HSE06 predicts that hexagonal CoS (cobalt monosulfide) (No. 186) has a calculated E_gap of 2.53 eV.
r2SCAN gives KNbS2 (P63/mmc) a net magnetization of 0.00 μB/atom.
r2SCAN+U predicts that tetragonal O6 Ta1 Ti1 V1 (No. 102) has a calculated density of 6.38 g cm⁻³ and an E_hull (compound itself excluded from the hull) of 4 meV per atom.
r2SCAN gives orthorhombic Ba3 Sn1 Te4 (No. 25) an E_form of -1.62 eV atom⁻¹.